Q: What does PBE+D3(BJ) give for a 2D sheet of SbBiSeTe₂?
A: The unit-cell parameter a is 4.218 Å, the mean NN distance is 3.010 Å and the height difference Δz between the highest and lowest atoms is 7.180 Å.

Q: What does HSEsol give for a 2D sheet of SnO₂?
A: The theoretical electronic band gap is 4.2 eV.

Task: estimate the DFT (LDA) result for MnCdAsI (P3m1).
Answer: near-Fermi-level density of states (DOS, window half-width ≈ 0.4 eV) 0.554 states/eV per atom, spin polarization near the Fermi level -24.25 % and maximum spin magnetic moment on a single atom 3.825 μ_B

Task: estimate the vdW-DF-cx result for a 2D sheet of GaSe (2L, θ = 180°, Se-over-hollow registry).
Answer: ionisation energy 5.4 eV